Task: estimate the HSE06 hybrid DFT result for La$_3$ScO$_6$(010) (Amm2) (4.7 Å film) (remark: doubtful: the cell's symmetry or starting geometry may have kept it from a lower structure).
Answer: calculated band gap 2.2 eV

Task: estimate the HSE06 hybrid DFT result for Ba2AuO4 (I4/mmm).
Answer: calculated band gap 0.0 eV